Calculated properties

the first intermediate in the aqueous cleavage of the Si-C bond of Si(OSiH3)2(OH)-CH3 (a cluster model of a low-k organosilicate) by acid hydrolysis with H3O⁺ (3 further explicit waters, etchant at 1 mol/L, dissociative path; at this point: with the bond broken and nothing in its place) was studied in ωB97M-V/SMD//B3LYP-D4, where its Si-C Wiberg bond order (bond to the leaving group) equals 0.04, its intrinsic atomic orbital charge on the central Si equals 1.95 e and its intrinsic atomic orbital charge on the leaving C equals -0.68 e.
Within r²SCAN-D4//ωB97X-D3(BJ), the gas-phase dissociative electron attachment e⁻ + GaMe(OH) → Ga(OH) + CH3⁻ (remark: not checked against measurements) is found to have a thermochemical threshold energy at 0 K of 1.05 eV.
The initial uptake of (ethylcyclopentadienyl)(pyrrolyl)ruthenium with no inhibitor on Cu2O(100) at a bridging OH coverage of 5.6 nm⁻² (a proxy for the native oxide on Cu) versus amorphous SiO2 at a surface OH coverage of 4.1 nm⁻² (precursor pressure of 10 Pa) was studied in transition-state theory on r²SCAN+rVV10 (no better than guessing on published processes) (remark: this method missed its lab check on sticking probabilities; first steps on ideal surfaces, not a film's selectivity; one patch of a glass that a learned potential made; the limits are for a further step that takes 1 s or no time; the slab has a lower form; this approach missed its lab check on selectivity; uptake on SiO2 is rough; uptake on oxidised Cu may be too high), where its lower limit of log10 of the uptake rate on oxidised Cu over that on SiO2 (150 °C) equals -7.1 and its upper limit of log10 of the uptake rate on oxidised Cu over that on SiO2 (150 °C) equals 0.0.
Within HSE06, an ordinary silicon-silicon bond near the boundary between nitridated SiO2 and the Si(001) surface (1.2 Å into the Si from interface 1, total charge 0, reaction: Si-Si + H2O → Si-OH + H-Si) (remark: one path at one site in one model; not checked against measurements) is found to have a forward barrier of 2.15 eV, a reverse barrier of 1.47 eV and a reaction energy (final less initial state) of 0.68 eV.
Within ωB97M-V//ωB97X-D3(BJ), the reactant-side complex on the gas-phase abstraction pathway from Ga(CH3)3 + Cl to Ga(CH2)(CH3)2 + HCl (S = 1/2) (remark: not checked against measurements) is found to have an enthalpy at 298 K relative to the separated reactants of -165.8 kJ/mol.
Within r2SCAN, a Ga atom (bonded to 4 O; 3.13 Å from the defect) at interstitial H (charge +1; as a hydroxyl; nearest metals In at 2.6 Å, In at 2.8 Å, Ga at 2.8 Å, In at 2.9 Å and Ga at 3.1 Å) in amorphous mixed oxide of indium, gallium and zinc in the atomic proportions 2:1:1 (remark: such values missed their lab check; a learned potential made the glass) is found to have a quadrupole coupling C_Q of ⁷¹Ga of 18.3 MHz and a field-gradient asymmetry η of 0.15.
Within HSE06 (relaxed in HSE06), N on O's site in amorphous Ga-Zn oxide (Ga:Zn = 5:1) (at an O site originally bonded to Ga at 1.86 Å, Ga at 1.89 Å, Ga at 1.98 Å) (remark: a learned potential made the glass; not checked against measurements, and a related check on crystals missed; one site in one model; may include the glass's own relaxation) is found to have a transition level below conduction band (+1/0) of 1.92 eV, a transition level below conduction band (0/-1) of 1.64 eV, a transition level above valence band (+1/-1) of 1.56 eV, a transition level above valence band (+1/0) of 1.42 eV and a transition level above valence band (0/-1) of 1.70 eV.
Within rev-vdW-DF2, Al in place of one Mo atom 1.4 Å below the Mo(100) surface (remark: this method missed its lab check on pure metals) is found to have a substitution energy (Al taken from solid Al, Mo returned to solid Mo) of 0.21 eV and a segregation energy (from the like site 4.6 Å deep, negative if this site is favored) of 0.30 eV.